{"compound": "Fe6Co", "system": "(11-20) film, about 10 Å thick ({321} on the underlying cubic axes), with Al for the outermost Fe", "method": "HSE12s", "density of states N(E) averaged over approximately EF ± 0.2 eV [states/eV per atom]": 0.350, "spin polarization P close to the Fermi level [%]": -35.22, "largest single-site spin moment (m_max) [μ_B]": 3.242}
{"compound": "Fe2Te", "space_group": "P-3m1", "system": "atomically thin sheet, 2-layer slab", "method": "rVV10", "density of states N(E) averaged over approximately EF ± 0.2 eV [states/eV per atom]": 0.998, "spin polarization P close to the Fermi level [%]": -32.27, "largest single-site spin moment (m_max) [μ_B]": 2.166, "orbital moment of the most magnetic element [μ_B]": 0.044}
{"compound": "VCo3 (0001)", "space_group": "R-3m", "system": "slab thickness = 13.9 Å", "method": "r2SCAN+rVV10", "remark": "doubtful", "density of states N(E) averaged over approximately EF ± 0.2 eV [states/eV per atom]": 0.628, "spin polarization P close to the Fermi level [%]": -75.12, "largest single-site spin moment (m_max) [μ_B]": 1.745}
{"compound": "RhPt4Al5", "space_group": "P4/m", "method": "HISS", "density of states N(E) averaged over approximately EF ± 0.2 eV [states/eV per atom]": 0.234}
{"compound": "SrPtSb", "space_group": "P-6m2", "system": "(11-20) surface, 9.0 Å film", "method": "rev-vdW-DF2", "density of states N(E) averaged over approximately EF ± 0.2 eV [states/eV per atom]": 0.732}
{"compound": "CoSeS", "space_group": "P3m1", "method": "rVV10", "density of states N(E) averaged over approximately EF ± 0.2 eV [states/eV per atom]": 0.745, "average Fermi velocity [10⁵ m/s]": 3.441}
{"compound": "Ni3CuAl2 (110)", "space_group": "P4/mmm", "system": "slab thickness = 6.1 Å", "method": "HISS", "density of states N(E) averaged over approximately EF ± 0.2 eV [states/eV per atom]": 0.240}
{"compound": "RhPtGe2 (010)", "space_group": "Pmn2_1", "system": "slab thickness = 11.1 Å", "method": "DFT (r2SCAN)", "density of states N(E) averaged over approximately EF ± 0.2 eV [states/eV per atom]": 0.525}
{"compound": "VFe2Pd6", "space_group": "Fmmm", "system": "(010) surface, 11.2 Å film", "method": "DFT (r2SCAN)", "remark": "doubtful", "density of states N(E) averaged over approximately EF ± 0.2 eV [states/eV per atom]": 0.692, "spin polarization P close to the Fermi level [%]": -59.32, "largest single-site spin moment (m_max) [μ_B]": 3.341}
{"compound": "YbFe4Ge2 (100)", "space_group": "P4_2/mnm", "system": "slab thickness = 10.6 Å", "method": "rMS-RPBEl", "remark": "4f moments left out", "density of states N(E) averaged over approximately EF ± 0.2 eV [states/eV per atom]": 0.760, "spin polarization P close to the Fermi level [%]": -22.00, "largest single-site spin moment (m_max) [μ_B]": 2.393}
{"compound": "Cs2TaF2Br4 (110)", "space_group": "C2/m", "system": "slab thickness = 18.3 Å", "method": "WC", "density of states N(E) averaged over approximately EF ± 0.2 eV [states/eV per atom]": 0.533}
{"compound": "TiNb", "space_group": "P4/mmm", "method": "r2SCAN+SOC", "density of states N(E) averaged over approximately EF ± 0.2 eV [states/eV per atom]": 1.415, "average Fermi velocity [10⁵ m/s]": 4.234}
{"compound": "Sc2Ti2CBi2", "system": "slab cut parallel to the (001) plane, ~15 Å thick, indexed on the ordered crystal's axes", "method": "BLYP", "density of states N(E) averaged over approximately EF ± 0.2 eV [states/eV per atom]": 0.733}
{"compound": "Ti2Cu3Al (010)", "space_group": "Cmmm", "system": "slab thickness = 12.7 Å", "method": "AM05", "density of states N(E) averaged over approximately EF ± 0.2 eV [states/eV per atom]": 0.916, "spin polarization P close to the Fermi level [%]": 5.10, "largest single-site spin moment (m_max) [μ_B]": 0.536}
{"compound": "Co2N", "system": "slab cut parallel to the (100) plane, ~8 Å thick, outermost Co replaced by Ir", "method": "vdW-DF3-opt1", "density of states N(E) averaged over approximately EF ± 0.2 eV [states/eV per atom]": 0.867}
{"compound": "NiCu3Al (11-20)", "space_group": "R3m", "system": "slab thickness = 7.8 Å", "method": "DFT-PBEsol", "density of states N(E) averaged over approximately EF ± 0.2 eV [states/eV per atom]": 0.562, "spin polarization P close to the Fermi level [%]": -18.43, "largest single-site spin moment (m_max) [μ_B]": 0.411}